With r2SCAN meta-GGA, we obtain for PdIrCo₆ (Pmm2) a magnetic moment of 1.48 μ_B/atom.